Calculated properties

| crystal | space group | case | method | remark | result |
|---|---|---|---|---|---|
| m-hafnium oxide | - | V_O-In_Hf pair, energetically preferred configuration in each charge state | r²SCAN | not checked against measurements | relaxation volume of the defect with charge +1, electron chemical potential at the VBM 1.6 Å3; ΔV_rel (q = +1, E_F = E_C) 2.5 Å3; ∂E^f/∂ε_biax, (001) plane, tensile ε > 0, q = +1, E_F = VBM -4 meV/%; dE^f/dε under [100] uniaxial tension, charge state +1, E_F = E_V 8 meV/% |
| alpha-Al2O3 | R-3c | Pt on Al's site, in its lowest form at each charge | DD-r2SCAN | not checked against measurements | V_rel (q = 0) 8.9 Å3 |